First-principles data

bare Ru(0001), etch step NF3(g) → F (on 2 Ru) + 2 F (each on 3 Ru) + N (on 1 Ru) (NF3 breaking its N-F bond), 1.01 nm² cell by r2SCAN+rVV10 => Bader atomic charge of the reacting ruthenium atom in the transition-state structure 0.00 e, Bader atomic charge of the reacting nitrogen atom in the transition-state structure 0.60 e, Bader atomic charge of the reacting fluorine atom in the transition-state structure -0.33 e